Computed values

[r²SCAN] amorphous 2:1:1 indium-gallium-zinc oxide, O atom (bonded to 2 In and 1 Zn; 2.82 Å from the defect) at an O vacancy holding one H (charge +1; as H on metal; the missing O was bonded to 1 In, 1 Ga and 1 Zn; nearest metals Ga at 1.8 Å, In at 2.3 Å, Zn at 2.6 Å, Ga at 3.3 Å and Zn at 3.5 Å) (remark: such values missed their lab check; a learned potential made the glass): quadrupole coupling C_Q of ¹⁷O = 5.08 MHz, field-gradient asymmetry η = 0.26
[HISS] O-vacancy defect near the Hf₀.₅Zr₀.₅O₂(100) (orthorhombic)/SiO₂ (amorphous) interface, 3.0 Å into orthorhombic Hf₀.₅Zr₀.₅O₂ from interface 1, site bonded to 2 Hf + 2 Zr (remark: one site in one model; a nearby site is lower; a lower state of another sort isn't counted; the same calculation in HSE06 missed its lab check): transition level above valence band of orthorhombic Hf0.5Zr0.5O2 (+2/+1) = 4.75 eV